DFT results

According to r2SCAN+U, CeCr(BO3)2 [R-3] (at 600 K) has a lattice contribution to the thermal conductivity parallel to a of 4.0 W/m·K, a lattice thermal conductivity along the b axis of 4.0 W/m·K and a lattice thermal conductivity along [001] of 2.6 W/m·K. At the r²SCAN level, M-fergusonite erbium niobate (at 300 K) shows a lattice thermal conductivity κL of 5.1 W/m·K, a κL (isotopically pure) of 5.1 W/m·K, a lattice thermal conductivity at a grain size of 100 nm of 3.8 W/m·K, a lattice component of thermal diffusivity of 2.0 mm²/s, a volumetric specific heat at constant volume of 2.62 MJ/(m³ K) and a heat-capacity-weighted mean anharmonic linewidth relative to frequency (%) of 2.4. At the r²SCAN level, perovskite LuGaO3 [Pnma] (at 600 K) shows a lattice thermal conductivity κL of 3.3 W/m·K, a κL (isotopically pure) of 3.3 W/m·K, a lattice thermal conductivity at a grain size of 100 nm of 2.7 W/m·K, a lattice component of thermal diffusivity of 0.90 mm²/s, a volumetric specific heat at constant volume of 3.63 MJ/(m³ K) and a heat-capacity-weighted mean anharmonic linewidth relative to frequency (%) of 5.3. According to r²SCAN, monoclinic Ba2Pd(PO4)2 [C2/m] (at 300 K) has a lattice thermal conductivity κL of 3.7 W/m·K, a κL (isotopically pure) of 3.8 W/m·K, a lattice thermal conductivity at a grain size of 100 nm of 2.6 W/m·K, a lattice component of thermal diffusivity of 2.1 mm²/s, a volumetric specific heat at constant volume of 1.78 MJ/(m³ K) and a heat-capacity-weighted mean anharmonic linewidth relative to frequency (%) of 2.1.